Calculated properties

## aqueous conversion of [Zr(C4H4O5)(OH)2(H2O)2] (distorted pentagonal bipyramidal, singlet, ligand bound by 1 alcohol OH and 2 carboxyl O, protonated at coordinated alcohol O) to [Zr(C4H5O5)(OH)3(H2O)] (octahedral, singlet, ligand bound by 1 alcohol OH and 1 carboxyl O, protonated at carboxyl O and coordinated alcohol O), balanced by liquid water; ligand, in any protonation state: L-malate
PBE0-D3(BJ)/SMD//B3LYP-D4 with no outer waters results
remark: not checked against measurements
Gibbs energy change under standard-state conditions at 25 °C: 3.5 kJ/mol

## Br-doped HfS2 (P3̅m1), 2.08% Br_S, 6.2×10²⁰ cm⁻³, periodically doped bulk layered solid, neutral dopants, cell held at the pristine r2SCAN+rVV10 size and shape, no spin-orbit interaction
LAK on r2SCAN+rVV10 geometries results
remark: not checked against measurements
impurity scattering potential for electrons (rms matrix element times cell volume) at q = 1.00 Å⁻¹ and 0.00 eV from the conduction band edge: 30 eV Å³

## (0001)-oriented alpha-quartz SiO2 substrate with 9.7 geminal surface hydroxyls per nm², ordered monolayer of the silanetriol C11H27NO3Si (O-H* + R-Si(OH)3 → O-Si(OH)2R* + H2O, R = 11-aminoundecyl)
rev-vdW-DF2 results
remark: this kind of calculation missed its lab check; the silanes aren't cross-linked; at one density or more, includes a rearrangement of the surface
packing density with the lower energy per molecule (3.25 vs. 4.87): 3.25 molecules/nm²

## amorphous In-Ga-Zn-O (In:Ga:Zn = 10:1:1), O atom (neighbours Ga at 1.86 Å (which has 4 O), In at 2.18 Å (5 O), In at 2.41 Å (5 O), In at 2.42 Å (6 O); 2.45 Å from the defect) at interstitial H (charge -1; as H on metal; nearest metals In at 1.9 Å, In at 2.1 Å, Ga at 2.3 Å, Ga at 2.6 Å and In at 2.8 Å)
LAK on r2SCAN geometries results
remark: such values missed their lab check; a learned potential made the glass; usually not the lowest form at this charge
¹⁷O C_Q: 3.53 MHz
quadrupolar asymmetry: 0.63

## Y2Si2O7 glass, one H2O molecule
transition-state theory on PBE0-D3(BJ) on r2SCAN+rVV10 geometries results
remark: not checked against measurements; a learned potential made the glass; for the intact gas, which may also react with the glass; uncertain by an order of magnitude or more; a real film may be far more permeable; in some cells the gas reacts beyond the saddle, or a lower path may be missing, or what the saddle joins is unconfirmed, or the barrier is only a lower bound for its path, or one of the path's saddles is unconfirmed, so the barrier may be too low, or the top is approximate, as no saddle converged
log₁₀[P/(mol m⁻¹ s⁻¹ Pa⁻¹)] for the dilute gas at 200 °C, 5-cell median: -29.3
log₁₀[P/(mol m⁻¹ s⁻¹ Pa⁻¹)] for the dilute gas at 400 °C, 5-cell median: -25.3
log₁₀[P/(mol m⁻¹ s⁻¹ Pa⁻¹)] for the dilute gas at 900 °C, 5-cell median: -21.2

## NbN [Fm-3m], under a constant hydrostatic pressure of 4 GPa, in tension along [111], other stresses relaxed, stress and strain counted from the hydrostatic state
PBEsol results
remark: not checked against measurements; in r2SCAN the structure is unstable, or nearly so, even before it's strained; another distortion may set in much earlier; earlier instabilities weren't tested
ideal tensile strength (ITS, first local maximum in true stress): 107.4 GPa
nominal tensile strain at the stress maximum: 52.5 %

## theta-alumina, Si incorporated on the Al sublattice, 4-fold O-coordinated Al site, mean distance 1.77 Å, total magnetic moment 1 μB for q = 0 and 0 μB for q = -1
DD-r2SCAN + one-dimensional multiphonon theory with HSE06 coupling results
remark: one charge is never the lowest (negative U); a lower electronic state was found; such values missed their lab check badly, and real capture can be far faster
direct multiphonon-emission cross section for conduction-band electron capture at 300 K, q = 0: 2.2e-14 cm²

## MeOH adsorbed on AlN(0001), with three F for every four top Al atoms, undissociated, 1.00 molecules/nm²
r2SCAN+rVV10 results
remark: not checked against measurements; the slab has an unscreened polarization field; a bond of the surface opens
adsorption energy, negative when adsorption is favourable: -2.50 eV

## GeO2 glass, one NH3 molecule, lowest-energy site in one cell, centered 2.45 Å from the nearest atom of the pristine glass, shortest contact H–O 1.96 Å
PBE0-D3(BJ) on r2SCAN+rVV10 geometries results
remark: not checked against measurements; a learned potential made the glass
energy of solution from the gas phase (negative if energetically favourable): -1.24 eV

## monoclinic gallium oxide, Ge–Zn complex (Ge(Ga)–Zn(Ga)), charge +1, spin 1/2, on the Ga site with 4 O at a mean 1.84 Å and the Ga site with 4 O at a mean 1.84 Å, about C1 symmetry, nucleus: O with 3 Ga at 1.87 to 2.02 Å, 2.41 Å from the atom with the most spin
DD-PBE0 on HSE06 geometries results
isotropic ¹⁷O hyperfine constant A_iso: -51.2 MHz
¹⁷O dipolar hyperfine coupling T (A∥ = a_iso + 2T): -37.2 MHz
oxygen-17 quadrupole coupling constant (QCC): 1.55 MHz
atomic spin population (Voronoi partitioning): 0.218 electrons

## reaction Ir(C2H4)2(acac)(g) + 7 NH3(g) → Ir(s) + 7 HCN(g) + 2 CO(g) + 29/2 H2(g), acac: acetylacetonate
rev-vdW-DF2 results
remark: this method missed its lab check, putting depositions too far uphill
ΔE_elec of reaction: 17.46 eV
thermodynamic driving force as ΔG of reaction at 200 °C, each gas at 1 bar: 4.17 eV
thermodynamic driving force as ΔG of reaction at 300 °C, each gas at 1 bar: 2.11 eV
thermodynamic driving force as ΔG of reaction at 400 °C, each gas at 1 bar: 0.01 eV

## interstitially incorporated Co in amorphous TiSi2O6, total charge +3, EF halfway between the band edges, sample mean over cells with the metal at each cell's lowest-energy site
DD-PBE0 on r2SCAN geometries results
remark: not checked against measurements; a learned potential made the glass
solution energy referenced to the isolated Co atom: -2.43 eV

## CuAu-I ordered InGaAs2 [P-4m2, tetragonal], Zn–vacancy complex (Zn(Ga)–V(As)), ordered alloy, lowest-energy configuration for each charge state
HSE06 results
remark: a charge isn't stable at this strain; not checked against measurements
ε(+2/0) − E_VBM at ΔV/V = -1.5% (hydrostatic): -0.040 eV
thermodynamic transition level ε(+2/0) relative to the valence band maximum under -2% biaxial strain in the (001) plane: -0.191 eV
(+2/0) charge transition level above the VBM at -1% strain under uniaxial stress along [100] of the tetragonal cell, most favorable defect orientation: -0.053 eV

## individual N atom on an uncovered InP(110) substrate
r2SCAN+rVV10 results
remark: this method missed its lab check on barriers; the adatom is metastable, as it's lower once it enters or rearranges the surface; it may sink or react before it hops; a lower route may have been missed
Ea for hopping along the fast-diffusion direction: 1.612 eV

## ZnO (zinc oxide), Ag–Sn complex (Ag(Zn)–Sn(Zn)), most stable geometry for each charge state
DD-r2SCAN results
remark: not checked against measurements
P_min (q = +2, EF at VBM), lowest principal value of the elastic dipole tensor Pij (P > 0 for expansion): 14.6 eV
P2 (principal elastic dipole components ordered P1 ≤ P2 ≤ P3, positive = expansive), q = +2, EF = E_VBM: 18.3 eV
largest elastic dipole eigenvalue at charge +2, Fermi energy at the valence-band maximum (positive if the lattice expands): 24.0 eV

## gaseous GeF2I2, name: difluorodiiodogermane
binary-encounter-Bethe (BEB) theory on Hartree-Fock orbitals with an ωB97M-V threshold results
remark: this method missed its lab check
σ_max (total electron-impact ionization): 13.3 Å²

## single W adatom on Ru-substituted Cu(111) (Ru in 1/4 of the top layer)
r2SCAN+rVV10 results
remark: not checked against measurements; the adatom is metastable, as it's lower once it enters or rearranges the surface; the slab's magnetism may be an artefact; the added element's arrangement is assumed
Ea for hopping along the fast-diffusion direction: 0.531 eV
activation energy for adatom exchange with a surface atom: 0.960 eV

## CH3CH2O adsorbed on Ru(0001) precovered with 1.3 cod per nm², 1.59 nm² cell, cod: 1,5-cyclooctadiene
r2SCAN+rVV10//rev-vdW-DF2 results
remark: the same calculation in rev-vdW-DF2 missed its lab check on clean surfaces; the clean surface's cell may differ in width
weakening of adsorption relative to the clean surface (positive if weaker): 0.20 eV

## GaN (gallium nitride), Cd–Mg complex (Cd(Ga)–Mg(Ga)), charge 0, spin 1, about Cs symmetry, nucleus: Cd with 4 N at 2.12 to 2.21 Å, part of the defect, 2.21 Å from the atom with the most spin
PBEsol on HSE06 geometries results
remark: the isotropic part lacks core polarization
¹¹¹Cd isotropic hyperfine coupling constant: 149 MHz
anisotropic ¹¹¹Cd hyperfine coupling constant b (A∥ = a + 2b): 12.4 MHz

## MoOCl4 adsorbed on Si-terminated tetragonal MoSi2(112) precovered with 5.6 I per nm², 1.24 nm² cell
RPBE//rev-vdW-DF2 results
remark: the same calculation in rev-vdW-DF2 missed its lab check on clean surfaces; the surface itself rearranges; the layer rearranges into a higher form than its reference, and a lower one may exist; the search may have missed a lower arrangement of the layer
surface binding energy of the adsorbate, Eb (negative if bound): 0.75 eV

## bond-breaking step CH3CH2OH* → CH3CHOH* + hydrogen adatom on rhodium (111) with a preadsorbed PF3 density of 3.0 nm⁻², lateral cell area: 1.01 nm²
harmonic transition-state theory on RPBE//rev-vdW-DF2 results
log10 of the backward rate constant in site⁻¹ s⁻¹ at 300 °C and unit coverages: 7.5

## interstitial H near the interface of orthorhombic HfO2(100) on amorphous SiO2, 6.1 Å into the orthorhombic HfO2 from interface 2, bonded to 1 O at charge +1, bonded to 2 Hf at charge -1
HSE06 results
remark: one site in one model; the H stays a proton, with its electrons on the stack's own atoms
net spin polarization N↑ − N↓ in charge state 0: 1 μB
d_min of the H atom (bond to O, q = 0): 1.038 angstrom
Q(H) from IAO analysis, charge state 0: 0.26 e
largest atomic Hirshfeld spin population, on Hf, charge state 0: 0.25 μB

## Ni(dmap)2 adsorbed on Al-terminated Ni2Al3(10-11), dmap: 1-dimethylamino-2-propoxide
rev-vdW-DF2 results
remark: this method missed its lab check on binding energies
adsorption free energy in the harmonic approximation at 200 °C and 10 Pa: -3.90 eV
adsorption free energy in the harmonic approximation at 300 °C and 10 Pa: -3.60 eV
adsorption free energy in the harmonic approximation at 400 °C and 10 Pa: -3.30 eV

## reaction Al(CH3CH(CH2)CH3)3* → Al(CH3CH(CH2)CH3)2* + CH3CH(CH2)CH3* on Al/Ni-terminated NiAl(110) precovered with 1.8 dmap per nm², 1.64 nm² cell, dmap: 1-dimethylamino-2-propoxide
optB88-vdW//rev-vdW-DF2 results
remark: the same calculation in rev-vdW-DF2 missed its lab check on clean surfaces' barriers; the layer rearranges into a higher form than its reference, and a lower one may exist; the search may have missed a lower arrangement of the layer; any barrier to entering the layer is left out
apparent activation energy relative to the gas-phase reactant: -0.41 eV

## bixbyite lanthanum oxide, H incorporated on the O sublattice
r2SCAN with HSE06 band edges results
remark: a further charge may be stable; this method missed its lab check
maximum stable charge state: 1 e
lower limit of the stable charge states: 0.00 e

## gaseous W(CO)4(PMe3), name: tetracarbonyl(trimethylphosphine)tungsten
ωB97X-D3(BJ) results
W partial atomic charge (Hirshfeld): 0.07 e
least positive net Hirshfeld charge on one coordinated CO: -0.16 e
most positive stockholder (Hirshfeld) charge on a single carbon monoxide ligand: -0.05 e
trimethylphosphine ligand Hirshfeld charge: 0.28 e

## reaction AlH3(N(CH3)3)* → AlH3* + N(CH3)3* on Al/Sc-terminated Al3Sc(111) precovered with 2.5 acac per nm², 2.03 nm² cell, acac: acetylacetonate
rev-vdW-DF2 results
remark: this method missed its lab check on clean surfaces' barriers; the barrier may be too high, as the path starts above the reactants' lowest state
apparent activation energy relative to the gas-phase reactant: 0.42 eV

## strontium-doped Hf0.5Zr0.5O2 in the polar Pca2_1 phase, Sr on 3.12% of cation sites with compensating V_O on 1.56% of O sites, film orientation (001), biaxial strain +3%, one Zr16Hf15SrO63 SQS, switching path: uniform, via Pbcm, oxygen through the cation planes
r2SCAN+rVV10 results
anion switching displacement relative to the cations (mean): 0.762 angstrom
path-averaged dynamical charge of the anion: -2.10 e

## the aqueous cleavage of the Al-N bond of AlCl2(H2O)-NHAl(OH)2(H2O) (a cluster model of AlN) by HCl, 3 further explicit waters, etchant at 1 mol/L, its parts already together, a path on which the metal first binds the new group
ωB97M-V/C-PCM//B3LYP-D4 results
remark: this method missed its lab check; the change with temperature is unreliable; a structure keeps a stray imaginary mode; the metal has fewer neighbors than in many solids, so may react far more easily than its film; the metal may hold too few waters; ωB97M-V's barriers on metals are below measured ones; forms with a further bridge, which can be much lower, were left out
log10 of the pseudo-first-order Eyring rate constant per bond in s⁻¹ at 80 °C and 1 mol/L preassociated etchant: 1.8

## SiO2 on the basal planes of 4H-SiC, O vacancy (charge 0; 4.3 Å into the amorphous SiO2 from the interface at the C face (000-1) of 4H-SiC; nearest its centre are Si at 1.3 Å, Si at 1.3 Å and O at 2.3 Å) in a stack
PBEsol on HSE06 geometries results
remark: atoms' shifts narrowly missed their lab check; one small model of the interface
mean defect-induced chemical shift of the oxygen 1s binding energy (initial state, 2 atoms, lower-valued of 2 environments at 2.6 Å from the defect centre): -0.07 eV
change in O 1s binding energy on introducing the defect (initial-state model, single atom, higher in value of 2 kinds of site 2.6 Å from the defect centre): 0.23 eV
defect-induced initial-state O 1s core-level shift for one atom 3.2 Å from the defect center: 0.07 eV
mean defect-induced chemical shift of the silicon 2p binding energy (initial state, 2 atoms, lower-valued of 2 environments at 3.5 Å from the defect centre): -0.03 eV
change in Si 2p binding energy on introducing the defect (initial-state model, single atom, higher in value of 2 kinds of site 3.5 Å from the defect centre): 0.09 eV
defect-induced initial-state O 1s core-level shift for one atom 3.7 Å from the defect center: -0.11 eV

## the reaction MoF5* → MoF4* + F* on Mo(110) precovered with 10.7 O per nm², 1.12 nm² cell
harmonic transition-state theory on RPBE//rev-vdW-DF2 results
remark: the layer rearranges into a higher form than its reference, and a lower one may exist; an adsorbed state may be short-lived; it may split as it lands; the layer has a lower arrangement that the search missed; the barrier may be too high, as the path starts above the reactants' lowest state; may be too fast, as any rise to the separated fragments isn't counted
log₁₀ of the forward rate constant kf (s⁻¹) at 200 °C: -0.5
log₁₀ of the forward rate constant kf (s⁻¹) at 300 °C: 1.7
log₁₀ of the forward rate constant kf (s⁻¹) at 400 °C: 3.3

## gaseous Zr(SiH3)(NMe2)3, name: tris(dimethylamido)(silyl)zirconium
binary-encounter-Bethe (BEB) theory on Hartree-Fock orbitals with an ωB97M-V threshold results
remark: not checked against measurements
10 eV total electron ionisation (EI) cross-section: 0.800 Å²
12 eV total electron ionisation (EI) cross-section: 2.22 Å²
15 eV total electron ionisation (EI) cross-section: 5.40 Å²
20 eV total electron ionisation (EI) cross-section: 12.1 Å²
30 eV total electron ionisation (EI) cross-section: 22.1 Å²
50 eV total electron ionisation (EI) cross-section: 30.1 Å²